CuCoZrS₄ (Imma, no. 74) by HSE06 with spin–orbit coupling → undoped Seebeck coefficient with scattering by density of states (600 K) -580 μV/K, undoped Seebeck coefficient with scattering by density of states (900 K) -316 μV/K